First-principles data

According to optB86b-vdW, triclinic RhBi2 (100) has a γ_surf of 0.29 J m⁻². According to r²SCAN+U, Al1 Fe1 O3 (C2/m) has a net spin moment of 0.00 μ_B/atom. In the lab, Al1 Fe1 O3 (orthorhombic, Pna21) shows a saturation moment per atom of 0.08 μB (powder, approximate, spontaneous magnetization per Fe). According to r²SCANh, F1 In1 O47 Si15 Ti8 (P1) has a calculated density of 3.33 g/cc. At the r2SCAN level, Mn7Al2Bi6 (C2/m) shows a calculated density of 8.52 g/cc, an E_compound − E_competing phases of 131 meV per atom, a cohesion energy of 2.88 eV atom⁻¹ and a Fermi-level density of states of 0.42 per eV per atom.